Relaxed structures from a DFT study of interstitial O near the interface of Al2SiO5 on GaN(0001)

They can include metastable forms and reference structures, such as a clean host or a free molecule. Learned potentials proposed many of the starting structures, and made any amorphous part.

A periodic cell (Al30Ga75H4N75O77Si15, charge -1, net moment 1 μB), relaxed in HSE06:
276
Lattice="11.4785 0 0 -0.4415 11.47 0 0.5053 -0.5656 23.5528" pbc="T T T"
N 3.579 0.928 0.047
N 0.978 10.14 0.049
N 0.473 1.671 0.059
N 2.662 3.981 0.085
N 8.049 5.55 0.092
N 10.265 7.83 0.057
N 7.219 8.601 0.071
N 9.373 10.867 0.097
Ga 1.342 5.343 0.397
Ga 8.449 0.71 0.527
Ga 5.377 1.491 0.509
Ga 3.595 7.525 0.53
Ga 10.691 3.021 0.63
Ga 7.559 3.739 0.569
Ga 4.482 4.509 0.588
Ga 9.874 5.989 0.636
Ga 6.668 6.816 0.645
Ga 5.829 9.824 0.584
Ga 2.793 10.552 0.605
Ga 2.239 2.206 0.708
Ga 0.56 8.315 0.684
Ga 8.931 9.067 0.737
Ga -0.336 11.39 0.734
N 0.784 5.975 2.032
N 8.469 0.698 2.501
N 5.409 1.429 2.492
N 7.609 3.734 2.529
N 3.566 7.529 2.523
N 5.823 9.873 2.544
N 0.077 -0.021 2.65
N 2.333 2.121 2.628
N 10.716 3.031 2.577
N 4.55 4.453 2.563
N 9.685 6.075 2.591
N 6.65 6.812 2.599
N 0.493 8.491 2.612
N 8.911 9.121 2.65
N 2.756 10.59 2.564
Ga 6.723 0.171 3.186
Ga 3.674 0.856 3.214
Ga 8.945 2.485 3.175
Ga 5.885 3.198 3.184
Ga 11.137 4.847 3.188
Ga 7.98 5.538 3.208
Ga 4.89 6.264 3.192
Ga 1.794 7.096 3.195
Ga 10.248 7.828 3.224
Ga 7.134 8.585 3.213
Ga 4.057 9.3 3.183
Ga 9.35 10.907 3.235
Ga 0.538 1.754 3.27
Ga 0.977 10.188 3.264
Ga 2.98 3.751 3.399
O 1.643 4.918 3.58
N 6.731 0.163 5.148
N 8.945 2.448 5.135
N 5.884 3.197 5.144
N 4.078 9.319 5.149
N 3.66 0.871 5.177
N 0.558 1.703 5.22
N 11.077 4.766 5.182
N 8.018 5.521 5.169
N 4.933 6.261 5.154
N 1.852 7.091 5.17
N 10.254 7.832 5.185
N 7.152 8.584 5.169
N 0.986 10.138 5.213
N 9.369 10.887 5.184
N 2.904 3.831 5.357
Ga 1.47 5.208 5.628
Ga 11.571 -0.082 5.845
Ga 8.491 0.684 5.8
Ga 5.406 1.434 5.797
Ga 10.699 2.99 5.794
Ga 7.632 3.723 5.78
Ga 9.8 6.042 5.785
Ga 6.691 6.796 5.781
Ga 3.62 7.54 5.795
Ga 0.545 8.34 5.823
Ga 8.922 9.096 5.798
Ga 5.826 9.85 5.796
Ga 2.764 10.577 5.836
Ga 2.34 2.116 5.897
Ga 4.598 4.48 5.859
N 5.39 1.449 7.749
N 7.618 3.721 7.739
N 1.453 5.253 7.687
N 9.828 6.04 7.737
N 6.707 6.794 7.735
N 3.65 7.547 7.749
N 11.566 -0.104 7.815
N 8.502 0.681 7.756
N 10.707 2.964 7.753
N 4.548 4.504 7.796
N 0.566 8.351 7.788
N 8.929 9.092 7.759
N 5.827 9.859 7.755
N 2.755 10.594 7.805
N 2.312 2.157 7.852
Ga 11.177 4.761 8.322
Ga 8.056 5.528 8.314
Ga 6.725 0.183 8.355
Ga 3.657 0.893 8.442
Ga 0.521 1.683 8.419
Ga 8.951 2.466 8.384
Ga 5.848 3.227 8.394
Ga 2.759 3.995 8.362
Ga 4.953 6.281 8.424
Ga 1.885 7.026 8.357
Ga 10.275 7.821 8.364
Ga 7.158 8.574 8.367
Ga 4.072 9.306 8.434
Ga 9.351 10.86 8.434
Ga 0.992 10.125 8.476
N 8.078 5.542 10.244
N 6.722 0.217 10.282
N 8.959 2.484 10.348
N 5.831 3.25 10.337
N 11.177 4.751 10.294
N 1.901 7.045 10.307
N 10.31 7.811 10.308
N 7.148 8.561 10.309
N 3.652 0.901 10.409
N 0.506 1.683 10.383
N 2.749 3.997 10.353
N 4.949 6.255 10.381
N 4.077 9.288 10.39
N 9.314 10.852 10.421
N 0.982 10.166 10.5
Ga 9.841 6.032 10.838
Ga 2.297 2.2 10.881
Ga 7.612 3.79 10.862
Ga 1.441 5.292 10.941
Ga 6.728 6.772 10.9
Ga 0.591 8.311 10.933
Ga 5.85 9.874 10.902
Ga 8.448 0.711 10.976
Ga 5.414 1.454 10.955
Ga 10.71 3.009 10.974
Ga 4.503 4.496 11.035
Ga 8.914 9.011 11.009
Ga 11.489 -0.069 11.065
Ga 3.639 7.511 11.108
Ga 2.82 10.578 11.123
H 9.006 8.645 12.497
O 6.021 10.331 12.615
O 2.239 2.104 12.748
O 7.586 3.838 12.711
O 9.803 5.676 12.691
O 6.865 6.414 12.69
O 8.348 1.098 12.846
O 5.459 1.822 12.811
O 1.192 5.459 12.848
O 0.968 8.182 12.75
O 11.085 0.39 12.924
O 11.111 3.169 12.884
O 4.167 4.165 12.916
O 3.567 7.079 12.89
O 3.309 10.438 12.892
Al 7.112 2.275 13.413
Al 0.624 1.793 13.514
Al 11.151 4.843 13.478
Al 8.213 5.435 13.505
Al 3.866 2.251 13.603
Al 2.152 6.661 13.778
Al 9.508 0.223 13.917
O 8.158 10.121 14.017
Si 6.472 10.087 14.101
Si 0.563 8.824 14.175
Al 6.377 7.046 14.292
Si 4.277 4.776 14.441
O 1.34 10.207 14.441
Si 2.874 10.806 14.379
O 10.507 8.879 14.469
O 3.454 0.903 14.64
O 8.149 7.045 14.625
O 5.983 8.655 14.637
O 5.555 5.614 14.84
Al 8.846 8.65 14.843
O 8.78 4.493 14.885
O 7.1 2.425 15.079
O 4.082 3.265 15.134
O 2.951 5.519 15.095
O 1.171 7.551 15.072
O 6.484 -0.276 15.161
O 0.796 1.742 15.187
O 11.213 5.271 15.249
O 9.72 0.805 15.498
O 3.56 10.297 15.839
Si 9.797 4.785 16.026
Al 0.112 6.783 16.423
O 8.643 9.278 16.406
Al 5.624 -0.36 16.648
Al 1.071 0.858 16.579
Si 6.662 2.437 16.571
Al 3.633 2.419 16.745
O 5.291 1.53 16.821
O 10.139 3.424 16.881
O 9.729 6.149 16.941
O 0.782 10.613 16.875
O 1.77 3.535 16.99
Al 2.787 5.061 16.962
Al 9.477 1.381 17.063
O 6.609 3.881 17.229
O 2.697 1.007 17.306
O 1.473 6.203 17.406
O 11.186 8.184 17.383
Al 2.669 10.668 17.384
O 7.731 1.568 17.508
Al 0.247 3.259 17.738
O 4.013 3.899 17.742
O 3.899 6.615 17.68
O 6.725 6.789 17.703
Si 8.157 9.716 17.823
O 6.547 10.147 17.761
O 11.323 1.409 17.89
Si 0.409 9.455 17.964
O 9.37 -0.263 18.246
Al 8.441 6.742 18.206
O 2.041 9.084 18.179
O 4.226 10.821 18.206
Al 2.426 7.351 18.424
Si 5.338 6.903 18.498
Al 5.564 4.08 18.596
O 8.458 8.449 18.791
O 11.321 4.068 19.235
O 8.825 5.287 19.209
O 4.988 8.312 19.229
Al 5.449 10.062 19.212
O 11.251 10.224 19.195
Al 10.753 0.175 19.263
O 9.158 2.508 19.296
Al 7.529 1.716 19.381
O 5.41 5.594 19.523
O 6.187 2.807 19.64
Si 9.712 4.042 19.619
O 7.078 0.077 19.984
O 2.047 6.98 20.016
O 10.673 0.919 20.916
O 5.338 10.012 21.076
O 10.011 3.773 21.241
O 1.721 -0.387 21.307
O 7.679 1.998 21.314
O 1.428 2.557 21.255
O 2.306 4.745 21.272
O 9.36 7.326 21.302
O 4.6 2.65 21.417
Al 0.392 4.228 21.434
O 11.673 6.008 21.386
Si 2.439 6.384 21.445
O 4.068 6.682 21.433
O 6.344 7.505 21.361
O 2.916 9.042 21.368
O 8.023 9.848 21.355
Si 6.235 2.943 21.514
O 6.691 4.483 21.491
Al 5.671 5.88 21.508
O 0.221 8.635 21.46
Si 6.738 10.787 21.491
Al 9.426 2.118 21.612
Al 4.595 8.441 21.561
Al 7.913 8.14 21.735
Al 0.842 0.997 21.761
Al 3.028 3.223 21.777
Si 1.503 9.579 21.834
Si 10.85 7.301 21.852
H 4.033 0.36 22.581
H 8.515 4.992 22.626
H 9.888 10.224 22.634
N 2.295 6.596 23.241
N 7.165 -0.348 23.26
N 6.305 2.686 23.413
N 11.611 4.133 23.359
N 9.446 1.915 23.472
N 5.443 5.71 23.526
N 4.613 8.735 23.508

A periodic cell (Al30Ga75H4N75O77Si15, charge -2), relaxed in HSE06:
276
Lattice="11.4785 0 0 -0.4415 11.47 0 0.5053 -0.5656 23.5528" pbc="T T T"
N 3.577 0.93 0.041
N 2.685 3.959 0.045
N 0.471 1.655 0.071
N 8.05 5.538 0.086
N 10.277 7.825 0.068
N 7.226 8.587 0.068
N 0.991 10.118 0.052
N 9.379 10.852 0.099
Ga 8.453 0.696 0.531
Ga 5.379 1.489 0.496
Ga 4.514 4.494 0.538
Ga 3.634 7.548 0.523
Ga 7.558 3.723 0.572
Ga 1.377 5.279 0.582
Ga 9.855 5.986 0.622
Ga 5.839 9.819 0.581
Ga 2.811 10.559 0.614
Ga 2.248 2.216 0.723
Ga 10.692 2.991 0.673
Ga 6.662 6.804 0.67
Ga 0.588 8.303 0.684
Ga 8.933 9.056 0.748
Ga -0.327 11.37 0.74
N 4.591 4.406 2.434
N 3.623 7.669 2.431
N 8.47 0.67 2.501
N 5.405 1.413 2.473
N 7.617 3.721 2.527
N 1.289 5.266 2.463
N 5.859 9.881 2.536
N 2.294 2.22 2.637
N 10.678 2.95 2.607
N 9.781 6.036 2.575
N 6.678 6.793 2.61
N 0.568 8.311 2.608
N 2.744 10.643 2.566
N 8.941 9.084 2.658
N -0.345 11.372 2.652
Ga 5.842 3.204 3.147
Ga 6.713 0.172 3.185
Ga 3.631 0.946 3.209
Ga 8.912 2.452 3.19
Ga 2.769 4.101 3.237
Ga 11.11 4.759 3.2
Ga 8.011 5.527 3.201
Ga 4.828 6.246 3.228
Ga 10.286 7.801 3.247
Ga 7.139 8.564 3.223
Ga 4.073 9.354 3.163
Ga 9.354 10.881 3.239
Ga 0.547 1.703 3.27
Ga 1.95 6.974 3.274
Ga 1.003 10.088 3.252
O 3.183 5.757 4.014
N 6.714 0.179 5.149
N 5.83 3.228 5.118
N 4.07 9.326 5.139
N 3.634 0.884 5.175
N 0.515 1.674 5.218
N 8.923 2.464 5.15
N 11.166 4.759 5.157
N 8.089 5.52 5.164
N 10.241 7.843 5.201
N 7.171 8.614 5.179
N 0.968 10.143 5.207
N 9.355 10.894 5.187
N 2.714 3.825 5.293
N 5.103 6.324 5.267
N 1.766 7.161 5.306
Ga 4.473 4.54 5.731
Ga 11.555 -0.087 5.843
Ga 8.474 0.693 5.799
Ga 5.379 1.46 5.776
Ga 10.699 2.988 5.787
Ga 7.587 3.744 5.762
Ga 1.498 5.278 5.753
Ga 9.855 6.034 5.78
Ga 6.793 6.82 5.829
Ga 3.636 7.506 5.762
Ga 8.917 9.111 5.808
Ga 5.815 9.852 5.79
Ga 2.756 10.578 5.819
Ga 2.294 2.118 5.872
Ga 0.503 8.39 5.886
N 5.378 1.459 7.738
N 7.603 3.735 7.73
N 4.508 4.509 7.735
N 9.845 6.043 7.738
N 11.557 -0.093 7.822
N 8.494 0.689 7.759
N 10.697 2.979 7.752
N 1.442 5.273 7.753
N 6.747 6.811 7.786
N 3.649 7.56 7.753
N 0.543 8.384 7.849
N 8.928 9.104 7.774
N 5.824 9.869 7.758
N 2.745 10.602 7.802
N 2.295 2.161 7.851
Ga 6.712 0.197 8.344
Ga 5.817 3.253 8.349
Ga 11.171 4.764 8.35
Ga 8.071 5.529 8.32
Ga 3.645 0.902 8.425
Ga 0.51 1.693 8.416
Ga 8.935 2.478 8.37
Ga 2.756 3.994 8.36
Ga 4.955 6.28 8.374
Ga 1.888 7.061 8.365
Ga 10.262 7.83 8.389
Ga 7.158 8.594 8.385
Ga 4.067 9.312 8.424
Ga 9.345 10.872 8.44
Ga 0.986 10.15 8.496
N 6.713 0.231 10.277
N 8.95 2.493 10.343
N 5.819 3.265 10.309
N 11.17 4.757 10.317
N 8.083 5.545 10.252
N 1.898 7.059 10.322
N 10.3 7.818 10.334
N 7.144 8.579 10.329
N 3.643 0.91 10.402
N 0.495 1.693 10.388
N 2.743 4.001 10.357
N 4.946 6.259 10.358
N 4.072 9.301 10.39
N 9.307 10.863 10.431
N 0.977 10.181 10.524
Ga 7.599 3.795 10.848
Ga 5.405 1.473 10.932
Ga 2.289 2.207 10.877
Ga 1.442 5.302 10.937
Ga 9.837 6.039 10.855
Ga 6.72 6.778 10.88
Ga 0.588 8.322 10.943
Ga 5.841 9.89 10.904
Ga 8.438 0.721 10.971
Ga 10.698 3.013 10.978
Ga 4.499 4.508 11.018
Ga 8.906 9.024 11.027
Ga 11.48 -0.058 11.072
Ga 3.644 7.518 11.097
Ga 2.82 10.59 11.123
H 9.009 8.668 12.516
O 6.019 10.357 12.616
O 2.232 2.111 12.749
O 7.575 3.847 12.7
O 9.801 5.685 12.707
O 6.86 6.426 12.678
O 8.342 1.112 12.846
O 5.45 1.835 12.795
O 0.97 8.182 12.768
O 11.075 0.399 12.932
O 11.105 3.175 12.895
O 4.164 4.176 12.907
O 1.196 5.467 12.852
O 3.572 7.091 12.886
O 3.31 10.447 12.895
Al 7.1 2.286 13.404
Al 0.619 1.798 13.515
Al 11.155 4.852 13.473
Al 8.199 5.444 13.496
Al 3.864 2.264 13.596
Al 2.149 6.683 13.769
Al 9.497 0.239 13.924
O 8.148 10.136 14.025
Si 6.463 10.1 14.101
Si 0.56 8.832 14.189
Al 6.369 7.061 14.275
Si 4.275 4.789 14.43
O 1.338 10.22 14.44
Si 2.874 10.817 14.379
O 10.504 8.898 14.478
O 3.455 0.916 14.638
O 8.14 7.063 14.618
O 5.968 8.667 14.627
O 5.556 5.626 14.829
Al 8.841 8.664 14.844
O 8.747 4.509 14.884
O 7.075 2.431 15.071
O 4.08 3.279 15.126
O 2.955 5.539 15.09
O 1.165 7.557 15.086
O 6.474 -0.269 15.166
O 0.791 1.725 15.188
O 11.204 5.271 15.246
O 9.709 0.811 15.507
O 3.554 10.301 15.838
Si 9.782 4.782 16.01
Al 0.113 6.77 16.436
O 8.647 9.285 16.41
Al 1.058 0.812 16.563
Si 6.64 2.438 16.565
Al 5.616 -0.345 16.653
Al 3.593 2.428 16.735
O 5.267 1.535 16.817
O 10.14 3.391 16.811
O 1.805 3.523 16.928
O 9.723 6.132 16.943
O 0.781 10.573 16.871
Al 2.806 5.071 16.955
Al 9.474 1.437 17.061
O 6.595 3.885 17.219
O 2.681 0.988 17.296
O 1.478 6.191 17.413
O 11.182 8.159 17.414
Al 2.665 10.652 17.388
O 7.714 1.563 17.489
Al 0.266 3.241 17.655
O 4.007 3.894 17.749
O 3.895 6.608 17.685
O 6.728 6.774 17.728
Si 8.161 9.719 17.83
O 6.547 10.141 17.765
O 11.335 1.399 17.866
Si 0.409 9.435 17.981
Al 8.447 6.726 18.227
O 2.04 9.067 18.198
O 4.223 10.818 18.207
O 9.364 -0.262 18.257
Si 5.334 6.891 18.511
Al 2.422 7.33 18.459
Al 5.561 4.072 18.599
O 8.465 8.442 18.788
O 11.339 4.088 19.111
O 9.203 2.506 19.21
O 8.852 5.273 19.225
O 4.972 8.305 19.226
Al 5.449 10.055 19.208
O 11.253 10.229 19.195
Al 10.754 0.183 19.253
Al 7.568 1.716 19.369
O 5.387 5.583 19.53
O 6.219 2.8 19.619
Si 9.774 4.028 19.58
O 7.094 0.086 19.99
O 2.041 6.955 20.051
O 10.683 0.907 20.913
O 5.344 10.011 21.055
O 10.109 3.731 21.203
O 1.722 -0.398 21.316
O 7.745 2.034 21.265
O 1.424 2.549 21.282
O 2.303 4.724 21.279
O 9.369 7.31 21.308
O 6.344 7.502 21.337
O 8.027 9.828 21.343
O 4.621 2.671 21.367
O 11.687 5.988 21.431
O 2.914 9.035 21.353
Si 6.266 2.947 21.484
Al 0.439 4.216 21.546
O 6.713 4.491 21.463
Al 5.672 5.877 21.524
Si 2.43 6.35 21.488
O 4.054 6.68 21.46
O 0.226 8.621 21.462
Si 6.748 10.776 21.483
Al 9.466 2.108 21.632
Al 4.596 8.443 21.55
Al 7.914 8.122 21.738
Al 0.845 0.984 21.776
Al 3.047 3.21 21.771
Si 1.508 9.568 21.837
Si 10.855 7.292 21.867
H 4.02 0.365 22.576
H 8.492 4.989 22.622
H 9.89 10.207 22.635
N 7.178 -0.349 23.244
N 6.334 2.663 23.35
N 2.299 6.52 23.322
N 9.461 1.907 23.479
N 11.642 4.139 23.46
N 5.464 5.714 23.49
N 4.628 8.762 23.468
